Task: estimate the HSE06 on r2SCAN geometries result for a Zn atom (neighbours O at 1.90, 1.94, 1.99 and 2.33 Å; H at 1.81 Å; nearest metal Zn at 2.78 Å; 1.81 Å from the defect) at interstitial H (charge 0; as H on metal; nearest metals Zn at 1.8 Å, Zn at 2.1 Å, In at 2.6 Å, Zn at 2.8 Å and In at 3.1 Å) in a-InGaZnO<sub>4</sub> model prepared by cooling at 3 K/ps (remark: a learned potential made the glass; the structure isn't a minimum in HSE06; the isotropic part lacks core polarization; this form is never the stable one in HSE06).
Answer: ⁶⁷Zn isotropic hyperfine parameter A<sub>iso</sub> -30.3 MHz, smallest-magnitude principal component of the zinc-67 hyperfine interaction -10.6 MHz, intermediate-magnitude principal value of the ⁶⁷Zn hyperfine tensor -39.2 MHz and principal ⁶⁷Zn hyperfine coupling constant of largest magnitude -41.0 MHz